First-principles data

Sr2FeNiO6 (space group Fm-3m) by r2SCAN (remark: doubtful) → spin polarization near the Fermi level -15.39 %